Compound  Symmetry  Theory  Result
Al14 Ga8 Li7 Mg3 N31 Sr8  P1, triclinic  r²SCAN  density ρ 4.24 g/cm³
K2 S4 Se1  C2, monoclinic  HSE06+D3  mean atomic volume 29.7 Å³ per atom